LaPdCuZn (R3m) by HSE06 hybrid DFT => elastic stiffness coefficient c13 46.71 GPa, elastic stiffness coefficient c33 106.5 GPa, elastic stiffness coefficient c44 21.66 GPa, ν (Hill average) 0.329, polycrystalline longitudinal sound velocity 3.819 km/s, polycrystalline transverse sound velocity 1.929 km/s
NbWMo₂ (P4/mmm, no. 123) by HSE06 hybrid DFT => elastic stiffness coefficient c13 157.4 GPa, elastic stiffness coefficient c33 503.0 GPa, elastic stiffness coefficient c44 97.69 GPa, ν (Hill average) 0.305, polycrystalline longitudinal sound velocity 5.988 km/s, polycrystalline transverse sound velocity 3.171 km/s
BaGd2O3 (P-3m1) by DFT (PBEsol) (remark: not the ground state) => elastic stiffness coefficient c13 78.82 GPa, elastic stiffness coefficient c33 190.9 GPa, elastic stiffness coefficient c44 82.24 GPa, largest atomic spin magnetic moment 6.700 μ_B, ν (Hill average) 0.241, polycrystalline longitudinal sound velocity 4.948 km/s
ordered NaBa₀.₅Sr₀.₅Bi (P4̄m2, no. 115) by HISS => elastic stiffness coefficient c13 13.17 GPa, elastic stiffness coefficient c33 41.51 GPa, elastic stiffness coefficient c44 9.02 GPa, ν (Hill average) 0.289, polycrystalline longitudinal sound velocity 2.839 km/s, polycrystalline transverse sound velocity 1.546 km/s
In₂SbTe (P4/mmm, no. 123) by DFT (PBEsol) => elastic stiffness coefficient c13 26.19 GPa, elastic stiffness coefficient c33 111.7 GPa, elastic stiffness coefficient c44 18.82 GPa, ν (Hill average) 0.306, polycrystalline longitudinal sound velocity 3.483 km/s, polycrystalline transverse sound velocity 1.842 km/s
CsLi₂As (R3̄m, no. 166) by DFT (PBEsol) => elastic stiffness coefficient c13 0.50 GPa, elastic stiffness coefficient c33 38.84 GPa, elastic stiffness coefficient c44 4.74 GPa, ν (Hill average) 0.226
MoNi (P4/mmm, no. 123) by DFT (PBEsol) => elastic stiffness coefficient c13 221.9 GPa, elastic stiffness coefficient c33 321.1 GPa, elastic stiffness coefficient c44 155.4 GPa, direction-averaged Drude plasma frequency 6.937 eV, intraband plasma energy for polarisation parallel to the basal plane 7.429 eV, Drude plasma energy ħω_p along the c axis 5.830 eV
Co₃PtNi₂ (P3m1, no. 156) by DFT (PBEsol) => elastic stiffness coefficient c13 127.3 GPa, elastic stiffness coefficient c33 434.3 GPa, elastic stiffness coefficient c44 98.08 GPa, largest atomic spin magnetic moment 1.814 μ_B, ν (Hill average) 0.286, polycrystalline longitudinal sound velocity 5.806 km/s